Simulation summary

HSE06 gives CuLu2PS2 (space group C2/m) a calculated band gap of 0.4 eV.
r²SCAN predicts that GdGeSn (space group Cmcm) has a calculated band gap of 0.0 eV.
GGA-PBE predicts that Be4F6O (space group F-43m) has a calculated band gap of 8.4 eV.
r²SCAN predicts that Al4Co2Si (space group C2/m) has a calculated band gap of 0.0 eV.
HSE06 gives O6Sr3Tm2 (space group R-3c) (remark: 4f levels left out) a calculated band gap of 5.2 eV.
r²SCAN predicts that YbAcBe2Si2 (space group P63/mmc) has a calculated band gap of 0.0 eV.
G0W0 with spin-orbit coupling gives NaLaSe4 (space group P4/nbm) a calculated band gap of 1.8 eV.
r2SCAN+U predicts that Mn3Na5O8 (space group C2) has a calculated band gap of 0.3 eV.
evGW0 gives Ca2H5Rh (space group P4/nmm) a calculated band gap of 1.4 eV.
HSE06 predicts that CaMg4SnSb2 (space group R-3m) has a calculated band gap of 0.8 eV.
HSE06 predicts that Cl2La2Si (space group P-3m1) has a calculated band gap of 0.7 eV.
HSE06 gives Ag2NbO6Ta (space group P2_1/c) a calculated band gap of 2.9 eV.
r²SCAN gives LuPS (space group P2_1/m) a calculated band gap of 0.0 eV.
HSEsol predicts that MgO5Te2 (space group P4_2/nbc) has a calculated band gap of 4.7 eV.
r²SCAN gives GdRu4Sn6 (space group I-42m) a calculated band gap of 0.0 eV.
HSE06 gives AsBO3 (space group R3c) a calculated band gap of 5.4 eV.
r2SCAN+rVV10 predicts that palladium chloride (space group Imma) has a calculated band gap of 0.3 eV.
HSE06 predicts that Ba2LuNbO6 (space group C2/m) has a calculated band gap of 4.5 eV.
HSE06 gives AlIS (space group Pca2_1) a calculated band gap of 4.0 eV.
Experiment gives Ca2Sn (Pnma) a band gap of 0.9 eV (298 K, from conductivity slope or optical absorption edge, not stated which). r²SCAN predicts that orthorhombic dicalcium stannide has a calculated band gap of 0.3 eV.
r²SCAN predicts that magnesium azide (space group Ama2) has a calculated band gap of 4.9 eV.
r²SCAN predicts that C2HfTi2 (space group C2/m) has a calculated band gap of 0.0 eV.
HSE06 predicts that α-BaO8P2Zr has a calculated band gap of 6.2 eV.
r2SCAN+rVV10 predicts that AgSeTl (space group P-62m) has a calculated band gap of 0.0 eV.
r²SCAN gives FeIrLa2O6 (space group P2_1/c) a calculated band gap of 0.9 eV.
r2SCAN+rVV10 predicts that Fe2PbSe4 (space group I4/m) has a calculated band gap of 0.6 eV.
HSE06 gives CaO8S2Sr (space group Amm2) a calculated band gap of 7.9 eV.
r2SCAN+rVV10 gives NiSb2V (space group P-3m1) a calculated band gap of 0.0 eV.
r2SCAN+rVV10 predicts that tetragonal potassium hexachlororhenate(IV) (space group P4/mnc) has a calculated band gap of 1.7 eV.
HSE06 predicts that As2ClCu (space group P2_1/m) has a calculated band gap of 1.2 eV.
r2SCAN+U predicts that NiO4Re (space group Cmmm) has a calculated band gap of 0.7 eV.
GGA-PBE gives LuO2SSb (space group P2/c) a calculated band gap of 0.9 eV.